Simulation summary

crystal	symmetry	case	functional	remark	result	measured
Sc3InAl3N7	No. 8	Mg_{Sc} defect (site 3 of 3), 1 of 9 replaced	HSE06 hybrid DFT	doubtful: it includes the strain energy of another functional's geometry	substitutional energy 3.90 eV	-
BaRu2O6	No. 55	(100) facet, slab thickness = 12.0 Å	r2SCAN+D3(BJ)-ATM	-	vacuum work function 4.72 eV	-
RuCuAl6	No. 10	Cu_{Ru}⁰ defect, simulation box of 32 atoms	r2SCAN+rVV10	-	electronic DOS in a window of about ±0.4 eV centered on the Fermi energy 0.377 states/eV per atom	-
HfTi2Ru4Al	No. 47	-	r2SCAN meta-GGA	-	average bond length from Ti to its 8 closest atoms 2.678 Å	-
Al4GaN3As2	No. 1	-	DFT-LDA	doubtful: it includes the strain energy of another functional's geometry	ΔEf -0.87 eV/atom	-
BaGeAs2O8	No. 12	V_{As}⁰ defect, 36-atom supercell, referenced to the pure elements	r2SCAN meta-GGA	doubtful: two programs disagree under PBEsol	formation enthalpy 9.40 eV	-
CdZn4S2Te3	R3m	(11-20) surface, 8.3 Å film	PBEsol+D3(BJ)	-	ionization energy 5.49 eV	-
AgGaSTe	No. 24	-	DSH	-	theoretical band gap 1.72 eV	-
As2Se3	P-3m1	sheet, 2 layers	HSE06+D3	-	theoretical smallest direct gap 1.210 eV; directionally averaged hole effective mass (harmonic mean) 0.552 m_e	bulk As2Se3 (phase not stated): smallest direct gap 2.0 eV (single crystal, 300 K, optical absorption)
Sr4RhAg2	C2/m	-	r2SCAN+rVV10	doubtful: it includes the strain energy of another functional's geometry	ΔEf -0.18 eV/atom	-
MoReSn2S8	No. 1	Ge_{Sn} defect (site 1 of 2), 1 of 6 replaced	r2SCAN+rVV10	-	electronic DOS in a window of about ±0.4 eV centered on the Fermi energy 0.276 states/eV per atom	-
Ca4La3YIr4Zn4	C2	-	optB88-vdW	doubtful: it includes the strain energy of another functional's geometry	ΔH_mix relative to CaLaIrZn (Amm2) and CaYIrZn (Amm2) 1.360 meV atom⁻¹	-
Mo4Cr3WMn4Al4	No. 215	-	PBEsol+DMFT	-	largest persistent d-electron local moment in the paramagnet 1.121 μ_B; max. d-shell μ_inst 2.268 μ_B; effective mass enhancement 1.995	-
NiCuSn2	No. 164	-	BLYP	-	electronic DOS in a window of about ±0.4 eV centered on the Fermi energy 0.406 states/eV per atom	-
CaAuIn2	No. 63	-	vdW-DF-cx	doubtful	electronic DOS in a window of about ±0.2 eV centered on the Fermi energy 0.326 states/eV per atom	-
Sc3P2Bi	No. 194	V_{Sc}⁰ defect (3-fold site), simulation box of 36 atoms	HSE06 hybrid DFT	-	electronic DOS in a window of about ±0.4 eV centered on the Fermi energy 0.265 states/eV per atom	-
Ta5Pd	No. 123	(110) facet, slab thickness = 7.0 Å	HISS	-	theoretical band gap 0.00 eV	-
Pt16Au2Ag9	No. 12	distant dopant pair	HSE06 hybrid DFT	-	electronic DOS in a window of about ±0.4 eV centered on the Fermi energy 0.595 states/eV per atom	-
filled skutterudite SrRu4Sb12	-	Ge_{Sb} defect, 1 of 24 replaced	optB88-vdW	doubtful: it includes the strain energy of another functional's geometry	substitutional energy 0.59 eV	-
Ta4W3	No. 139	V_{W}⁰ defect (next to 4 Ta and 4 W), 35-atom simulation cell, W-rich chemical potentials	HSE06 hybrid DFT	doubtful: it includes the strain energy of another functional's geometry	formation enthalpy 4.14 eV	-
CdZn7S7Se	No. 6	Cd_{i}⁰ defect, simulation box of 32 atoms	r2SCAN+D3(BJ)-ATM	-	theoretical largest gap near EF 0.706 eV; theoretical highest occupied to lowest unoccupied eigenvalue gap 0.425 eV	-
Ag8In	No. 139	(100) facet, slab thickness = 17.3 Å	HSEsol	doubtful	electronic DOS in a window of about ±0.2 eV centered on the Fermi energy 0.226 states/eV per atom	-
InGaNSb	No. 31	(100) facet, slab thickness = 5.7 Å	r2SCAN meta-GGA	-	ionization energy 5.16 eV	-
Fe2Al	I4/mmm	(100) surface, 7.2 Å film	r2SCAN+rVV10	-	vacuum work function 3.90 eV	-